Computed values

1. O-vacancy defect near the interface of an amorphous Y2O3 film on amorphous SiO2, within a-SiO2, 3.0 Å beyond interface 1, first shell of 2 Si: HISS (remark: one site in one model; shallow levels aren't counted; a nearby site is lower; a lower state of another sort isn't counted; includes a wider rearrangement of the stack) stable charge with the Fermi level at the VBM of amorphous Y2O3 2 e, stable charge with the Fermi level at the CBM of amorphous Y2O3 0.00 e